We ran r2SCAN meta-GGA on orthorhombic SmNb₂N₄ (Cmcm) and found that its volume is 12.0 Å³/atom.
When rhombohedral SrMg(CO₃)₂ (R-3c) is calculated with r2SCAN meta-GGA, the bulk modulus is 90 GPa.
When monoclinic HfSe₃ (P2₁/m) is calculated with an optimally tuned hybrid (PBE-based), the tuned share of exact exchange at short range is 28.7 % and the spread of the Wannier function that it's tuned on is 2.67 Å².
We ran r2SCAN meta-GGA on a (131)-oriented surface of orthorhombic SrBiO₂(NO₃) (Cmcm) and found that its ionization energy is 5.81 eV.
When a neutral palladium monovacancy (VPd) in orthorhombic GdPdIn (Pnma) is calculated with r2SCAN meta-GGA, the change of the net moment by a vacancy is 0.10 μB.
When monoclinic CdPbSbP (Cc) is calculated with HSE06 hybrid DFT, the computed band gap is 0.00 eV.
We ran r2SCAN meta-GGA on orthorhombic Sr₃Ir₂Sn₂ (Pbcm) and found that its net magnetic moment is 0.00 μB/atom.
We ran r2SCAN meta-GGA on monoclinic Sr₂ZnAsN (P2₁/m) and found that its shear modulus is 35 GPa and its Young's modulus is 88 GPa.